Calculated properties

| Compound | Case | Functional | Remark | Transition-state Al–N bond length for the bond being broken [Å] | Rigid-slab imaginary frequency at the first-order saddle point, given as a positive number [cm⁻¹] | q_ads(TS), net Bader charge [e] | Zero-point vibrational energy correction to the forward reaction barrier [eV] |
|---|---|---|---|---|---|---|---|
| reaction Al(N(CH3)2)3* → Al(N(CH3)2)2* + N(CH3)2* on Al/Sc-terminated Al3Sc(111) precovered with 2.5 (Cp) per nm² | periodic surface cell of 2.03 square nanometres | rev-vdW-DF2 | the surface itself rearranges | 2.77 | 98 | -1.08 | -0.07 |